Simulation summary

Formula & Symmetry & Functional & Density of states within about 0.4 eV of the Fermi energy [states/eV per atom] & Hill shear modulus [GPa] & Modulus of elasticity (Hill average) [GPa] & Poisson's ratio (Hill) & Polycrystalline longitudinal sound velocity [km/s] & Transverse sound velocity v$_{t}$ of the polycrystalline aggregate [km/s] \\
\hline
Sc$_{6}$S$_{5}$ & #12 & DFT-PBEsol & 0.484 & 52.45 & 133.4 & 0.272 & 6.820 & 3.819 \\